Fe6 Ga1 Si1 (P4/mmm)
functional: r2SCAN meta-GGA
interband ε2 (0.5 eV): 50
interband ε2 (0.75 eV): 34
interband ε2 (1 eV): 45
interband ε2 (1.25 eV): 40
interband ε2 (1.5 eV): 35
interband ε2 (2 eV): 28

Cu1 Ga2 Mg1 (R3m)
functional: r2SCAN meta-GGA
interband ε2 (0.5 eV): 41
interband ε2 (0.75 eV): 25
interband ε2 (1 eV): 23
interband ε2 (1.25 eV): 33
interband ε2 (1.5 eV): 27
interband ε2 (2 eV): 27

N2 Sc3 Si1 (P63/mmc)
functional: r2SCAN meta-GGA
interband ε2 (0.5 eV): 27
interband ε2 (0.75 eV): 25
interband ε2 (1 eV): 24
interband ε2 (1.25 eV): 25
interband ε2 (1.5 eV): 20
interband ε2 (2 eV): 12

Cu4 Ir1 La1 (Cmmm)
functional: r2SCAN meta-GGA
interband ε2 (0.5 eV): 53
interband ε2 (0.75 eV): 62
interband ε2 (1 eV): 26
interband ε2 (1.25 eV): 22
interband ε2 (1.5 eV): 31
interband ε2 (2 eV): 30

Ga5 Ir6 Sc1 (Immm)
functional: r2SCAN meta-GGA
interband ε2 (0.5 eV): 38
interband ε2 (0.75 eV): 36
interband ε2 (1 eV): 28
interband ε2 (1.25 eV): 22
interband ε2 (1.5 eV): 18
interband ε2 (2 eV): 18

Sr2MgAg3Zn4 (P-4m2)
functional: r2SCAN meta-GGA
interband ε2 (0.5 eV): 85
interband ε2 (0.75 eV): 46
interband ε2 (1 eV): 33
interband ε2 (1.25 eV): 28
interband ε2 (1.5 eV): 19
interband ε2 (2 eV): 8.3

Ce1 Ni1 Sn1 (Pnma)
functional: r2SCAN meta-GGA
interband ε2 (0.5 eV): 34
interband ε2 (0.75 eV): 25
interband ε2 (1 eV): 27
interband ε2 (1.25 eV): 23
interband ε2 (1.5 eV): 20
interband ε2 (2 eV): 19

Cr1 Ni5 (Cmmm)
functional: r2SCAN meta-GGA
interband ε2 (3 eV): 16
interband ε2 (5 eV): 5.7

Ge1 Ni2 P1 (Pbcm)
functional: r2SCAN meta-GGA
interband ε2 (3 eV): 8.9
interband ε2 (5 eV): 12

Au2 Sc3 Sn1 (Cmmm)
functional: r2SCAN meta-GGA
interband ε2 (3 eV): 12
interband ε2 (5 eV): 9.8

Ca1 Ge2 Mg4 (P42/mnm)
functional: r2SCAN meta-GGA
interband ε2 (3 eV): 16
interband ε2 (5 eV): 5.0

Ga2 Ni6 Sm3 (Im-3m)
functional: r2SCAN meta-GGA
interband ε2 (3 eV): 11
interband ε2 (5 eV): 7.0